| crystal | case | method | remark | log10 of the upper limit to the high-pressure-limit rate constant (s⁻¹) at 200 °C | log10 of the upper limit to the high-pressure-limit rate constant (s⁻¹) at 300 °C | log10 of the upper limit to the high-pressure-limit rate constant (s⁻¹) at 400 °C |
|---|---|---|---|---|---|---|
| the gas-phase reaction AlF → Al + F | - | a collision-limit estimate on CCSD(T)//PBE0-D3(BJ) | not checked against measurements | -58.2 | -45.3 | -36.2 |
| gas-phase reaction Si(NMe2)3(NEtMe) → Si(NMe2)2(NEtMe) + NMe2 | - | a collision-limit estimate on PBE0-D3(BJ) | not checked against measurements | -22.1 | -14.6 | -9.4 |
| gas-phase reaction [Y(nPr)3]2 → 2 Y(nPr)3 | - | a collision-limit estimate on ωB97M-V//PBE0-D3(BJ) | not checked against measurements | -3.1 | 0.8 | 3.5 |
| gas-phase reaction ZnPh2 → ZnPh + Ph | - | a collision-limit estimate on r2SCAN-D4//PBE0-D3(BJ) | not checked against measurements | -15.9 | -9.6 | -5.2 |
| gas-phase reaction Ca(guan)2 → Ca(guan) + guan | guan: N,N'-diisopropyl-2-dimethylamidoguanidinato | a collision-limit estimate on ωB97M-V//PBE0-D3(BJ) | not checked against measurements | -26.3 | -17.9 | -12.0 |
| gas-phase reaction GaCl2(OMe) → GaCl(OMe) + Cl | - | a collision-limit estimate on CCSD(T)//PBE0-D3(BJ) | not checked against measurements | -28.4 | -20.5 | -14.9 |
| gas-phase reaction GaMe3(NH3) → GaMe3 + NH3 | - | a collision-limit estimate on PBE0-D3(BJ) | not checked against measurements | 10.1 | 11.3 | 12.1 |
| gas-phase reaction [Y(tBu)3]2 → 2 Y(tBu)3 | - | a collision-limit estimate on PBE0-D3(BJ) | not checked against measurements | 2.1 | 5.4 | 7.8 |
| gas-phase reaction HfCl4(NHMe2) → HfCl4 + HNMe2 | - | a collision-limit estimate on PBE0-D3(BJ) | not checked against measurements | 6.8 | 8.8 | 10.2 |
| the gas-phase reaction Fe(acac)2 → Fe(acac) + acac | acac: acetylacetonato | a collision-limit estimate on r2SCAN-D4//PBE0-D3(BJ) | not checked against measurements; a ground state's spin is unsure | -33.4 | -24.0 | -17.3 |
| gas-phase reaction Pt(CO)3(PH3) → Pt(CO)2(PH3) + CO | - | a collision-limit estimate on r2SCAN-D4//PBE0-D3(BJ) | not checked against measurements | 9.8 | 11.4 | 12.5 |
| the gas-phase reaction [Zr(SMe)4]2 → 2 Zr(SMe)4 | - | a collision-limit estimate on ωB97M-V//PBE0-D3(BJ) | not checked against measurements | 1.2 | 4.7 | 7.1 |
| gas-phase reaction AgCl(OH2) → AgCl + H2O | - | a collision-limit estimate on r2SCAN-D4//PBE0-D3(BJ) | not checked against measurements | 7.2 | 8.8 | 9.9 |
| gas-phase reaction Si(CH2SiMe3)(OMe)3 → Si(OMe)3 + CH2SiMe3 | - | a collision-limit estimate on ωB97M-V//PBE0-D3(BJ) | not checked against measurements | -25.7 | -17.6 | -11.9 |
| gas-phase reaction GeCl3(Me-amd) → GeCl3 + Me-amd | Me-amd: N,N'-dimethylacetamidinato | a collision-limit estimate on ωB97M(2)//PBE0-D3(BJ) | not checked against measurements | -17.0 | -10.6 | -6.0 |
| gas-phase reaction BMeF2 → BMeF + F | - | a collision-limit estimate on CCSD(T)//PBE0-D3(BJ) | not checked against measurements | -61.7 | -47.9 | -38.2 |
| the gas-phase reaction [LaEt3]2 → 2 LaEt3 | - | a collision-limit estimate on PBE0-D3(BJ) | not checked against measurements | -1.0 | 2.4 | 4.8 |
| gas-phase reaction VOBr3 → VOBr2 + Br | - | a collision-limit estimate on ωB97M-V//PBE0-D3(BJ) | not checked against measurements; unsure, as CCSD(T) disagrees | -6.7 | -2.6 | 0.4 |
| gas-phase reaction [InH2(vinyl)]2 → 2 InH2(vinyl) | - | a collision-limit estimate on r2SCAN-D4//PBE0-D3(BJ) | not checked against measurements | 8.7 | 10.6 | 11.9 |
| the gas-phase reaction AlCl2(NHiPr) → AlCl2 + NHiPr | - | a collision-limit estimate on ωB97M-V//PBE0-D3(BJ) | not checked against measurements | -27.1 | -18.8 | -13.0 |
| gas-phase reaction CH2Br2 → CHBr2 + H | - | a collision-limit estimate on ωB97M(2)//PBE0-D3(BJ) | not checked against measurements | -27.8 | -19.9 | -14.4 |
| gas-phase reaction WOF4(PH3) → WOF4 + PH3 | - | a collision-limit estimate on CCSD(T)//PBE0-D3(BJ) | not checked against measurements | 11.2 | 12.0 | 12.6 |
| gas-phase reaction SiMe2(NMe2)2 → SiMe(NMe2)2 + Me | - | a collision-limit estimate on PBE0-D3(BJ) | not checked against measurements | -21.7 | -14.6 | -9.6 |
| the gas-phase reaction Ru(tBu-amd)2(CO)2 → Ru(tBu-amd)2(CO) + CO | tBu-amd: N,N'-di-tert-butylacetamidinato | a collision-limit estimate on ωB97M-V//PBE0-D3(BJ) | not checked against measurements | 0.8 | 4.0 | 6.2 |